amino-functionalized HfO2(001) (monoclinic phase, μ-NH2 coverage 3.8/nm², μ-OH coverage 3.8/nm²), reaction N-H* + HfCl4 → N-HfCl3* + HCl at a full inhibitor layer of aniline (bound by aniline + NH2* → C6H6N* + NH3; 3.8 per nm²), less one molecule per cell,, 1.06 nm² supercell by r2SCAN+rVV10 (remark: the slab has a lower form) -> Bader charge of the reacting N atom at the transition state -1.56 e, Bader charge of the reacting H atom at the transition state 0.37 e, Bader charge of the reacting Hf atom at the transition state 2.54 e, Bader charge of the reacting Cl atom at the transition state -0.47 e
bare TiN(100), H2 adsorbed on a full inhibitor layer of HCOOH (bound by HCOOH → CHO2* + ½ H2; 5.6 per nm²), 1.78 nm² cell by rev-vdW-DF2//r2SCAN+rVV10 (remark: r2SCAN+rVV10 missed its lab check on layers' densities and losses) -> adsorption energy of the intact molecule, negative when bound -0.09 eV
W(110) with a (2×1) array of threefold-coordinated O adatoms at a coverage of 0.5 ML, MoO2Cl2 adsorbed on a full inhibitor layer of aniline (bound by aniline → C6H6N* + ½ H2; 3.5 per nm²), less one molecule per cell,, 1.70 nm² supercell by transition-state theory on r2SCAN+rVV10 (remark: not checked against measurements; with estimated vibrations) -> Arrhenius desorption activation energy of the intact molecule at 400 °C 2.63 eV, log10 of the pre-exponential factor for molecular desorption in s⁻¹ at 400 °C 18.3, log10 of the molecular desorption rate constant in s⁻¹ at 250 °C -7.1, log10 of the molecular desorption rate constant in s⁻¹ at 400 °C -1.4, log10 of the molecular desorption rate constant in s⁻¹ at 550 °C 2.2